DFT results

With PBEsol, we obtain for the Sn$_{\mathrm{Pt}}$ defect in cubic CoPt$_3$ [Pm$\bar{3}$m] (substituted fraction x = 1/24) a lattice parameter a of 3.843 angstrom, an average of the 12 shortest interatomic distances from the doping site of 2.746 angstrom and a per-atom volume change ΔV/V$_0$ of 0.934 %.

Calculations on the (010) face of orthorhombic CaBi$_2$O$_4$ [Fdd2] (6.0-Å-thick slab) with r²SCAN (remark: doubtful: it includes the strain energy of another functional's geometry) yield a surface energy σ of 0.51 J m⁻².

Calculations on hexagonal Ca$_2$PdAl$_3$ [P6$_3$/mmc] with PBEsol yield a calculated VBM–CBM gap of 0.00 eV.

With HSE06, we obtain for Ra2Mg2SbPH2 [Pm] an effective mass of electrons of 0.32 m_0.

With PBEsol, we obtain for the C$_{\mathrm{O}}$ defect (5-fold site) in güggenite (MgCu$_2$O$_3$) (with 16.7% carbon) a DOS near E$_F$ (about ±0.4 eV) of 0.351 states/eV per atom.

Calculations on the (10-10) surface of PtCu4Ga [P-3m1] (14.4 Å film) with r²SCAN yield an avg. NN distance r$_{NN}$ of 2.493 angstrom, a slab thickness between the outermost nuclei of 12.32 angstrom and a shortest nearest-neighbor distance of 2.454 angstrom.

Calculations on a neutral Sc vacancy in Sc3RuCoGa4 [P3] (27-atom cell, from the pure elements) with r2SCAN+rVV10 yield a formation energy of 3.44 eV.

With HSE06, we obtain for the Al$_{\mathrm{Co}}$ defect (site 3 of 4) in trigonal Co$_4$Ni$_3$Cu$_3$ [P3m1] (with 25% aluminum) (remark: doubtful: the run may have ended in a false, metastable or unconverged electronic or spin state) a DOS near E$_F$ (about ±0.4 eV) of 0.326 states/eV per atom, a spin polarization near the Fermi level of -28.51 %, a total spin moment m$_s$ of the cell of 7.774 μB and a largest local magnetic moment (spin contribution) of 2.056 μB.